CdTe, H interstitial paired with a vacant Te site, charge +1, atom: Cd with 1 H at 1.95 Å and 3 Te at 2.84 to 2.96 Å, 1.9 Å from the defect; r2SCAN; Cd Bader charge q (ground state) 0.66 e; shift in the QTAIM atomic charge of Cd from its value in the defect-free crystal 0.06 e
Mo3Al (Pm-3n), Cd on Mo's site; r2SCAN; QTAIM atomic charge q(Cd) -0.43 e; atomic magnetic moment of cadmium 0 μB; Ω_rel 5.7 Å^3; d_min(Cd-Mo) 2.62 Å; d_min(Cd-Al) 2.77 Å
Au (Fm-3m, cubic), Cd diffusion via vacancies, substituting for Au, as a complex with a vacant Au site; r2SCAN; Bader atomic charge of cadmium in the transition-state configuration 0.72 e; magnetic moment of Cd at the transition state 0 μB; defect relaxation volume in the saddle-point configuration -1.8 Å^3; minimum Cd-Au distance at the transition state 2.85 Å